First-principles data

compound, space group, system, functional, remark, result
intact Si–O bond close to the interface of SiO2 on Si0.5Ge0.5(001) strained to the Si lattice, -, "0.6 Å into the Si0.5Ge0.5 from interface 1, total charge 0, reaction: Si-O + NH3 → Si-NH2 + H-O", RPBE, one path at one site in one model; the bonds that change differ from those named; not checked against measurements, reaction energy 1.51 eV
adsorbed Ru(PF3)2 on the mixed Ru/Si-terminated (110) surface of CsCl-type RuSi with a precoverage of 14.4 Si atoms per nm², -, surface cell area 0.97 nm², rev-vdW-DF2, "this method missed its lab check on clean surfaces; the surface itself rearranges; the layer rearranges into a higher form than its reference, and a lower one may exist", "reaction energy to form it from solid ruthenium and gaseous HF, PH3 and H2 -5.60 eV; change in adsorption energy relative to the clean surface (positive = weaker binding) -1.12 eV"
rutile SnO2, P42/mnm, "Pd on Sn's site, charge -1, spin 1/2, about C2h symmetry, nucleus: Sn with 6 O at 2.05 to 2.09 Å, 3.68 Å from the atom with the most spin, mean of 2 alike", PBEsol on HSE06 geometries, -, Voronoi spin population of the atom 0.002 electrons
clean Al(111), -, "ordered monolayer of the phosphonic acid C12H24F3O3P (R-PO(OH)2 → RPO3H* + ½ H2, R = 12,12,12-trifluorododecyl)", r²SCAN+rVV10 on rev-vdW-DF2 geometries, this kind of calculation missed its lab check, "packing density with the lowest energy per molecule among 3.63, 4.15 and 4.84 3.63 molecules/nm²"
gaseous Co(SiH3)(CO)3⁺, -, "doublet, rearranged, cation of: tricarbonyl(silyl)cobalt", ωB97X-D3(BJ), -, ZPE 1.373 eV
HfO2, Pca21, "In on Hf's site, charge 0, spin 1/2, about C1 symmetry, nucleus: O with 3 Hf at 2.10 to 2.22 Å and 1 O at 2.32 Å, 2.32 Å from the atom with the most spin", DD-PBE0 on HSE06 geometries, "a lower, rearranged state exists; the electron may be partly the host's own", "isotropic part of the ¹⁷O hyperfine tensor -47.5 MHz; axial component of the ¹⁷O hyperfine tensor, (A∥ − A_iso)/2 -65.2 MHz; quadrupolar coupling constant χ of oxygen-17 -5.78 MHz; Voronoi spin population of the atom 0.403 electrons"
AbA–BcB stacking of bilayer MoSSe with its S-Mo-Se sheets in S-to-S contact, -, "-4% in-plane biaxial strain, sites labeled bottom to top, uppercase for anions and lowercase for cations", LDA, not checked against measurements, vdW gap d_vdW (atomic plane to atomic plane) 2.919 Å; change in electrostatic potential from the bottom vacuum to the top vacuum -84.3 mV; rigid-layer shear (C) mode frequency 22.3 1/cm; interlayer breathing frequency ω_LB in the rigid-layer model 32.4 1/cm; splitting between the two highest valence bands at K 86 meV; site-averaged interlayer electrostatic potential difference φ_upper − φ_lower -80.3 mV
GaN(10-10) surface passivated with one fluorine atom on every top-layer gallium and one hydrogen atom on every top-layer nitrogen, -, "etch step *Ga + *NH2 + HF(g) → *Ga-F + NH3(g) (HF turning NH2 into NH3; once the site has reacted with 1 HF), 0.99 nm² surface cell", r²SCAN+rVV10, not checked against measurements; a better way to the gas may need less; includes a rearrangement after desorption, energy required to desorb the volatile reaction product 0.72 eV
gaseous SbH2(SiH3), -, name: dihydrido(silyl)antimony, binary-encounter-Bethe (BEB) theory on G0W0 levels//ωB97X-D3(BJ), not checked against measurements, energy of the electron-impact ionisation cross-section maximum 54 eV
α-AlF3(01-12) at its sixfold site, -, "reaction Al(HCOO)* + F* + HCOOH(g) → Al(HCOO)2* + HF(g) at a top Al atom (originally bonded to 6 F), 1.92 nm² cell", RPBE//r²SCAN+rVV10, not checked against measurements; a state may be metastable, ligand-uptake reaction energy 0.45 eV
surface reaction CCHCH2CHCCHCH2CO_ads → CCHCH2CHCCHCHCO_ads + H_ads on single-crystal Pt(111), -, -, rev-vdW-DF2, not checked against measurements, reaction energy for separately adsorbed reactants and products -0.18 eV
gas-phase abstraction Cu(P(CH3)3)Cp + H → Cu(P(CH2)(CH3)2)Cp + H2, -, -, transition-state theory with Eckart tunneling on PW6B95-D3(BJ)//ωB97X-D3(BJ), not checked against measurements, common logarithm of the high-pressure limiting rate coefficient in cm³ molecule⁻¹ s⁻¹ at 100 °C -13.8; common logarithm of the high-pressure limiting rate coefficient in cm³ molecule⁻¹ s⁻¹ at 200 °C -13.2; common logarithm of the high-pressure limiting rate coefficient in cm³ molecule⁻¹ s⁻¹ at 300 °C -12.7; common logarithm of the high-pressure limiting rate coefficient in cm³ molecule⁻¹ s⁻¹ at 400 °C -12.4
amorphous In-Ga-Zn oxide (In:Ga:Zn = 2:2:1), -, "O atom (neighbours Zn at 2.06 Å (which has 4 O), In at 2.13 Å (5 O), In at 2.13 Å (5 O), In at 2.19 Å (6 O)), defect-free, quenched sample 5, 1 eV broadening, energy scale calibrated to ZnO's measured peak", r²SCAN with half a core hole, not checked against measurements; a learned potential made the glass, O K-edge absorption cross section at the 1st of 2 peaks 1.26 Mb; peak absorption cross section at the oxygen K edge (2nd peak out of 2) 0.99 Mb
Ti(N(CH3)2)2Cl2 adsorbed on Al-terminated γ-TiAl(110) precovered with 17.5 Al per nm², -, surface cell area 1.37 nm², r²SCAN+rVV10//rev-vdW-DF2, the same calculation in rev-vdW-DF2 missed its lab check on clean surfaces; the energy of spin polarization is rev-vdW-DF2's; the slab's lower magnetic state isn't used, ΔE_ads (negative for stable adsorption) -1.87 eV; change in adsorption energy relative to the clean surface (positive = weaker binding) 0.64 eV
"aluminum and molybdenum co-doped HfO2, antipolar orthorhombic phase (Pbca), at 6.25% and 3.12% of cation sites, respectively", -, "fully relaxed Hf29Al2MoO64 supercell, one special quasi-random structure", r2SCAN, not checked against measurements, short lattice constant of the pseudocubic cell 4.977 Å; intermediate-length cell edge in the pseudocubic setting 5.046 Å; largest pseudocubic lattice parameter 5.200 Å
W-O bond breaking by NH3(aq) in WO3 modeled as a WO2(OH)-OWO2OH cluster, -, "3 additional explicit waters, etchant concentration 1 mol/L, via initial coordination of the entering group to the metal", ωB97M-V/SMD//B3LYP-D4, "this method missed its lab check; includes the metal's uptake of water; the metal may hold too few waters; forms with a further bridge, which can be much lower, were left out", "Gibbs free energy of association of the separated reactants into the reactant complex at 25 °C -69.5 kJ/mol; Gibbs free energy of the first transition state (W-N bond formation) relative to the separated reactants at 25 °C -15.9 kJ/mol; ΔG(INT) relative to isolated reactants (bond unbroken, new metal-bound group other than H₂O, T = 25 °C) -57.5 kJ/mol; G(TS2) − G(separated reactants) for the W–O bond-breaking step at 25 °C -21.1 kJ/mol; G(product complex) − G(separated reactants) at 25 °C -33.9 kJ/mol"
a-Ga2O3, -, "Ga atom (bonded to 6 O; 3.47 Å from the defect) at an O vacancy holding one H (charge +1; as H on metal; the missing O was bonded to 3 Ga; nearest metals Ga at 1.6 Å, Ga at 2.8 Å, Ga at 3.0 Å, Ga at 3.1 Å and Ga at 3.3 Å)", r2SCAN, such values missed their lab check; a learned potential made the glass, ⁷¹Ga C_Q 22.9 MHz; quadrupole asymmetry parameter η 0.46
single He atom inserted into amorphous Ta4N5, -, "in one cell, at the highest saddle of the easiest endless path, with nearby atoms N 1.95, N 1.96, Ta 2.15, N 2.19, N 2.23, Ta 2.28, Ta 2.63, Ta 2.71 Å away", r2SCAN, a learned potential made the glass, Bader atomic charge q(He) -0.07 e; est. partial vol. of He 7.0 Å³; Δr_max over all host atoms (found for N) 0.85 Å
a-GaZnO (Ga:Zn = 1:1), -, "Zn atom (bonded to 4 O at 1.94 to 2.01 Å) (the higher in coupling of 2 such), quenched sample no. 8, free of defects", r²SCAN with semicore states, such values missed their lab check; a learned potential made the glass, ⁶⁷Zn C_Q -8.6 MHz
silicon, No. 227, "substitutional N on the Si site at the (111) intrinsic stacking fault, charge state 0, with its electron or hole retained, as under heavy doping", r2SCAN, -, "net atomic charge of N from Bader analysis, site nearest the fault plane -2.27 e; d_NN(N), site closest to fault plane 1.842 Å; Q_Bader(N), far from the fault -2.26 e; shortest interatomic distance to N at a site far from the fault 1.845 Å; relaxation volume far from the fault -18.6 Å³"
Si2H6 on α-cristobalite SiO2(101) with 4.9 F/nm², -, "adsorbed as the whole molecule, 0.61 per square nanometre", r²SCAN+rVV10, -, "substrate deformation energy E_def,sub 0.00 eV; molecular deformation energy on adsorption 0.01 eV; interaction energy between the deformed adsorbate and the deformed surface -0.32 eV; adsorption energy contribution from nonlocal vdW correlation -0.20 eV"
pristine TiN(100), -, "C atom (in C6H5CoO; bonded to H, 2 C and Co; one of 5 alike) of the adsorbed product of the step CoCp(CO)2 → Co(C5H5)(CO)* + CO*, θ = 0.86 nm⁻²", r²SCAN ΔSCF on r²SCAN+rVV10 geometries, not checked against measurements; the product may have lower forms, "core-level C 1s binding-energy shift (relative to C bonded to H, 2 C and Co in gaseous CoCp(CO)2, after adding the adsorbate-free surface's work function) -3.51 eV; initial-state part of the C 1s shift (relative to C bonded to H, 2 C and Co in gaseous CoCp(CO)2, after adding the adsorbate-free surface's work function) -1.51 eV; final-state (screening) part of the C 1s shift (relative to C bonded to H, 2 C and Co in gaseous CoCp(CO)2, after adding the adsorbate-free surface's work function) -2.00 eV"
MgSiO3 (amorphous), -, "reaction Mg-O + NH3 → Mg-NH2 + H-O of one molecule with one Mg-O bond, at one 1.97 Å bond chosen for a low-lying TS, where the attacked Mg has 4 O neighbors and the leaving O has 1 Si and 2 Mg, at 91° and 141° to the bond", rev-vdW-DF2 on r²SCAN+rVV10 geometries, "barely checked against measurements; a learned potential made the glass; other bonds change too; probably about 0.2 eV too low, to judge by coupled cluster on molecules; the search is unsure in glasses with a metal; the attacked bond doesn't fully break", transition state energy E_TS (referenced to the free gas and pristine glass) 0.87 eV; activation energy E_a from the lowest-energy pre-reaction state at the bond 1.60 eV
a-InGaZnO4 at a low density of 4.75 g/cm³, -, "O atom (bonded to 1 In and 2 Ga; 2.35 Å from the defect) at an O vacancy holding one H (charge -1; as H on metal; the missing O was bonded to 2 In, 1 Ga and 1 Zn; nearest metals In at 1.7 Å, Ga at 2.0 Å, In at 2.4 Å, Zn at 2.7 Å and Zn at 3.4 Å)", HSE06 on r²SCAN geometries, "such values missed their lab check; a learned potential made the glass; it may ionize in a larger cell; metals trap two of the electrons, and in HSE06 such forms are almost never as stable as charge +1", C_Q (e²qQ/h) of ¹⁷O -5.95 MHz
a-In–Ga–Zn–O with cation ratio In:Ga:Zn = 1:4:1, -, "O atom (bonded to 3 Ga and 1 Zn; 3.77 Å from the defect) at an O vacancy holding two H (charge +2; as one H on metal and a hydroxyl; the missing O was bonded to 2 Ga and 1 Zn; nearest metals Ga at 1.8 Å, Ga at 1.9 Å, Zn at 2.6 Å, Ga at 2.9 Å and Ga at 3.7 Å)", HSE06 on r²SCAN geometries, such values missed their lab check; a learned potential made the glass, C_Q (e²qQ/h) of ¹⁷O -3.82 MHz
"shorted Hf0.5Zr0.5O2-based FeCAP (Pca21 phase, (111) orientation) with Rh(111) electrodes", -, "6 cation planes thick, ordered alloy, fcc Rh strained to fit the film, abrupt single-domain model, polarization counted from cubic fluorite, with 1 O removed for each outermost cation at its top interface", r²SCAN+rVV10, not checked against measurements, "shift in the average of the top and bottom electron barriers on switching the polarization from down to up -0.25 eV; energy difference between polarization states (up minus down) 0.35 J/m^2; top-electrode voltage needed to cancel the built-in energy bias between the two polarities, to first order -0.57 V"
AbA-BcB-AbA-BcB-CaC-AbA-stacked 6L WS2, -, "sites labeled bottom to top, uppercase for anions and lowercase for cations", rev-vdW-DF2 with spin-orbit coupling, not checked against measurements, contribution of layer 5 from the bottom to the conduction band minimum 6 %; contribution of layer 6 from the bottom to the conduction band minimum 1 %
hafnium diboride, No. 191, "AlB2-type, (10-10)[-12-10] shear, other stress components relaxed", r2SCAN, -, strain along the plane normal under 1.4% shear 0.0 %; strain along the plane normal under 3.5% shear 0.1 %; strain along the plane normal under 7% shear 0.3 %; strain along the plane normal under 10.5% shear 0.7 %; strain along the plane normal under 14% shear 1.2 %; strain along the plane normal under 17.5% shear 1.8 %
bare w-ZnO(10-10), -, "B atom (in BCl2; bonded to 2 Cl, and to O of the surface) of reacted BCl3 (split into BCl2 (on O and Zn) and Cl (on Zn)), θ = 0.75 nm⁻²", r²SCAN ΔSCF on r²SCAN+rVV10 geometries, "not checked against measurements; other products may be lower; less sure, as electrons probably drifted into a level that the hole pulls down", shift in B 1s core ionisation energy relative to boron attached to 3 Cl in BCl3 gas -1.48 eV; final-state relaxation contribution to the B 1s chemical shift from boron bonded to 3 chlorine atoms in the free BCl3 molecule -1.39 eV
"Tl-substituted InP (F-43m, In-site dopant fraction 6.25%, dopant concentration 1.2×10²¹ cm⁻³)", -, "ordered doping with neutral centers, lattice parameters constrained to undoped r2SCAN+rVV10 values, excluding spin-orbit coupling", HSE06 on r²SCAN geometries, not checked against measurements, free-carrier-to-dopant ratio n_free/N_dop (carriers in host bands) 0.00; theoretical bandgap of the undoped material 1.389 eV; theoretical energy gap between the highest occupied and lowest unoccupied bands of the doped cell on the k-point mesh 1.279 eV
α-Al2O3, R-3c, "Zn on Al's site next to Zn on Al's site, in its lowest form at each charge", DD-r²SCAN, the supercell may bias an open shell's anisotropy; not checked against measurements, lowest principal elastic dipole moment at charge -1 and E_F = E_v (positive sign: defect expands the lattice) 9.3 eV; median eigenvalue of P_ij for q = -1 and E_F = E_v (positive = lattice expansion) 21.6 eV; maximum eigenvalue of the elastic dipole tensor P_ij for q = -1 and E_F = E_VBM (positive = expansive) 24.3 eV
clean (-111)-oriented monoclinic ZrO2 surface, -, "O atom (in C3H7O; bonded to C, and to Zr of the surface) of reacted Ti(OiPr)4 (split into C9H21O3Ti (on O and Zr) and C3H7O (on Zr)), θ = 0.56 nm⁻²", r²SCAN ΔSCF on r²SCAN+rVV10 geometries, not checked against measurements; other products may be lower, core-electron binding-energy shift of O 1s relative to O bonded to C and Ti in Ti(OiPr)4 vapour -1.09 eV; initial-state part of the O 1s shift (relative to O bonded to C and Ti in gaseous Ti(OiPr)4) -0.08 eV; final-state (screening) part of the O 1s shift (relative to O bonded to C and Ti in gaseous Ti(OiPr)4) -1.01 eV